{"formula": "ZrTaGe2", "sg": "No. 25", "xc": "PBEsol", "E_form [eV atom⁻¹]": -0.36}